Simulation summary

Crystal	Symmetry	System	Theory	Remark	Result
Q³ α-cristobalite SiO2(101) surface (4.9 SiOH nm⁻²)	-	band of the antisymmetric N-C stretch of CH3 bonded to N (mixed with the rock of CH3 bonded to C; 2 modes per cell) at the reacting site after the step O-H* + Mo(NtBu)2(NMe2)2 → O-Mo(NtBu)2(NMe2)* + HNMe2, in-plane cell area of 1.6 nm²	rev-vdW-DF2	such values missed their lab check in r2SCAN+rVV10; the product may have lower forms	intensity-weighted mean harmonic frequency 1146 cm^-1
bare Mo(110) surface	-	band of the antisymmetric deformation of CH3 bonded to three Mo (the higher in wavenumber of 2 such; one mode per cell) at the reacting site after the step InMe3 → InMe2* + Me*, in-plane cell area of 1.1 nm²	r2SCAN+rVV10	such values missed their lab check in r2SCAN+rVV10; the product may have lower forms	harmonic normal-mode frequency 1338 cm^-1; ω_harm (D in place of H) 970 cm^-1
m-ZrO2	-	Ti incorporated on the Zr sublattice adjacent to an O self-interstitial, charge +1, C1 symmetry, local vibrational mode: the only one, mainly a stretch of O-O	r2SCAN	its lab check passed, but had no case like this	mode frequency (harmonic) 987 cm^-1; harmonic vibrational frequency with ¹⁸O substituted for ¹⁶O at the defect O atom 961 cm^-1; harmonic wavenumber after ¹⁶O → ¹⁸O isotope substitution at an O site 1.38 Å from the defect O atom 958 cm^-1
cubic MgO	Fm-3m	Al incorporated on the Mg sublattice adjacent to B incorporated on the Mg sublattice, charge +1, Cs symmetry, local vibrational mode: the highest of 3	r2SCAN	its lab check passed, but had no case like this	mode frequency (harmonic) 774 cm^-1; harmonic vibrational frequency with the defect's ¹¹B replaced by ¹⁰B 800 cm^-1
clean Si(001)-2×1	-	band of the antisymmetric C-H stretch of CH3 bonded to Ge (2 modes per cell) at the reacting site after the step GeH3CH3(g) → GeH2CH3* + H* (at the two atoms of one dimer (bare Si and bare Si)), 2.4 nm² cell	r2SCAN+rVV10	the product may have lower forms	intensity-weighted mean harmonic frequency 3123 cm^-1; anharmonicity-corrected wavenumber (Morse model) 2995 cm^-1; ω_harm (D in place of H) 2313 cm^-1
corundum (Al2O3)	-	Ga incorporated on the Al sublattice adjacent to N incorporated on the O sublattice, charge +4, C1 symmetry, local vibrational mode: the 2nd highest of 2, an asymmetric O-N-O stretch	HSE06 at r2SCAN's lattice	its lab check passed, but had no case like this	mode frequency (harmonic) 1038 cm^-1
zinc-blende GaAs	-	N interstitial, charge -1, Cs symmetry, local vibrational mode: the 3rd highest of 3, mostly of atoms other than the defect's N	PBEsol at r2SCAN's lattice	may lie within the host's longitudinal optical band	harmonic vibrational frequency (64-site supercell, single k-point) 295 cm^-1
CuAu-I ordered InGaAs2	P-4m2	Be on Ga's site next to Te on As's site, In and Ga in alternate (001) planes (the real alloy is mostly random), charge 0, Cs symmetry, local vibrational mode: the 2nd highest of 3	PBEsol at r2SCAN's lattice	-	harmonic vibrational frequency (64-site supercell, single k-point) 451 cm^-1
Ir(111) covered by a quarter monolayer of fcc-hollow O in a (2×2) structure	-	band of the bend of CH bonded to two C and Ru (mixed with the C-C stretch of CH bonded to two C and Ru; the highest in wavenumber of 7 such; 3 modes per cell) at the reacting site after the step RuCp2 → C10H9Ru* + H* (RuCp2 dissociates at a C-H bond of a ring), in-plane cell area of 1.0 nm²	rev-vdW-DF2	such values missed their lab check in r2SCAN+rVV10; the product may have lower forms	intensity-weighted mean harmonic frequency 1389 cm^-1
β-Si3N4	P63/m	Si on N's site next to Ti on Si's site, charge +2, Cs symmetry, local vibrational mode: the 2nd highest of 2, mostly of atoms other than the defect's Si, in a phonon gap	RPBE at r2SCAN's lattice	its lab check passed, but had no case like this; the ground state's spin is unsure; may lie within the host's longitudinal optical band	mode frequency (harmonic) 770 cm^-1
(-111) facet of monoclinic HfO2 hydroxylated to 2.3 terminal and 2.3 bridging OH sites per nm²	-	band of the symmetric Hf-O stretch of O bonded to two Hf and Mo (mixed with the antisymmetric Mo-F stretch of F bonded to Hf and Mo; Hf-O stretch of OH bonded to two Hf; one mode per cell) at the reacting site before the step O-MoF5* + H2O → O-MoF4(OH)* + HF (earlier: MoF6 binds at O-H and loses F as HF), in-plane cell area of 1.3 nm²	rev-vdW-DF2	such values missed their lab check in r2SCAN+rVV10; other bonds also changed, which the equation doesn't show; less sure, as it couples to atoms that were held	harmonic normal-mode frequency 419 cm^-1
wurtzite AlN	P63mc	Sc on Al's site next to interstitial N, charge 0, Cs symmetry, local vibrational mode: the only one, mainly a stretch of N-N	RPBE at r2SCAN's lattice	-	mode frequency (harmonic) 1267 cm^-1
Ru(0001) covered by a quarter monolayer of hcp-hollow O in a (2×2) structure	-	band of the wag of CH2 bonded to C and two Ru (mixed with the rock of CH3 bonded to C; one mode per cell) at the reacting site after the step ZnEt2 → ZnEt* + Et*, in-plane cell area of 1.0 nm²	rev-vdW-DF2	such values missed their lab check in r2SCAN+rVV10; the product may have lower forms	harmonic normal-mode frequency 1116 cm^-1
zinc-blende ZnS(110), with one H2S for each top Zn, a third of them split into SH and H	-	band of the bend of SH bonded to three Zn (the higher in wavenumber of 2 such; one mode per cell) at the reacting site before the step S-H* + HfCl4 → S-HfCl3* + HCl, 1.2 nm² cell	rev-vdW-DF2	-	harmonic normal-mode frequency 597 cm^-1
3C-SiC	-	C-on-Si antisite defect adjacent to P incorporated on the Si sublattice, 3C polytype, charge +1, Cs symmetry, local vibrational mode: the 2nd highest of 6, mostly of atoms other than the defect's C and P, in a phonon gap	r2SCAN	its lab check passed, but had no case like this	mode frequency (harmonic) 717 cm^-1; harmonic wavenumber ν̃ with the defect's carbon-12 atom replaced by carbon-13 716 cm^-1
wurtzite GaN	P63mc	interstitial O, charge -2, C3v symmetry, local vibrational mode: the 3rd highest of 3 found about its light atoms, degenerate, in a phonon gap	RPBE at r2SCAN's lattice	its lab check passed, but had no case like this	mode frequency (harmonic) 410 cm^-1
wurtzite ZnO	-	Na incorporated on the Zn sublattice adjacent to Si incorporated on the Zn sublattice, charge +1, C1 symmetry, local vibrational mode: the 3rd highest of 4	HSE06 at r2SCAN's lattice	its lab check passed, but had no case like this	mode frequency (harmonic) 832 cm^-1
In0.5Ga0.5P(001)-2x2 covered with H	-	band of the antisymmetric deformation of CH3 bonded to Zn (2 modes per cell) at the reacting site after the step Zn(CH3)2(g) + H* → ZnCH3* + CH4(g) (at a surface P atom; with one H on each dimer), in-plane cell area of 1.3 nm²	r2SCAN+rVV10	the product may have lower forms	intensity-weighted mean harmonic frequency 1436 cm^-1; ω_harm (D in place of H) 1039 cm^-1
bare W(110) surface	-	band of the bend of CH bonded to two C and two W (mixed with the bend of CH bonded to two C and W; the highest in wavenumber of 5 such; 2 modes per cell) at the reacting site after the step RuCp2 → Ru(C5H5)* + C5H5*, in-plane cell area of 1.1 nm²	PBEsol	such values missed their lab check in r2SCAN+rVV10; the product may have lower forms	intensity-weighted mean harmonic frequency 1247 cm^-1
a-InGaZnO4 terminated by OH at an areal density of 6.9 nm⁻²	-	band of the bend of OH bonded to two Zn (the higher in wavenumber of 2 such; one mode per cell) at the reacting site before the step O-H* + Si(OEt)4 → O-Si(OEt)3* + EtOH, in-plane cell area of 1.2 nm²	r2SCAN+rVV10	such values missed their lab check in r2SCAN+rVV10; one small patch, and a learned potential made the glass	harmonic normal-mode frequency 723 cm^-1; ω_harm (D in place of H) 550 cm^-1
bare (010) surface of β-Ga2O3	-	band of the symmetric C-H stretch of CH3 bonded to Si (3 modes per cell) at the reacting site after the step SiMe3(NMe2) → SiMe3* + NMe2*, in-plane cell area of 1.4 nm²	r2SCAN+rVV10	such values missed their lab check in r2SCAN+rVV10; the product may have lower forms	intensity-weighted mean harmonic frequency 2969 cm^-1; anharmonicity-corrected wavenumber (Morse model) 2839 cm^-1; ω_harm (D in place of H) 2140 cm^-1
hexagonal La2O3	-	Al incorporated on the La sublattice adjacent to N incorporated on the O sublattice, charge -1, at a 4-fold site of O, C1 but nearly Cs symmetry, local vibrational mode: the 3rd highest of 4	r2SCAN	its lab check passed, but had no case like this	mode frequency (harmonic) 629 cm^-1; harmonic wavenumber after ¹⁶O → ¹⁸O isotopic substitution of one oxygen atom 1.82 Å from the defect's aluminum 612 cm^-1
2H-MoS2	P63/mmc	C incorporated on the S sublattice adjacent to Cl incorporated on the S sublattice, 2H polytype, at the measured lattice, charge +1, C3v symmetry, local vibrational mode: the 2nd highest of 2, 2-fold degenerate	RPBE	-	mode frequency (harmonic) 609 cm^-1
sphalerite-type CdTe	-	F incorporated on the Te sublattice adjacent to a Cd vacancy, charge -1, Cs symmetry, local vibrational mode: the 2nd highest of 2	RPBE at r2SCAN's lattice	-	harmonic vibrational frequency (64-site supercell, single k-point) 197 cm^-1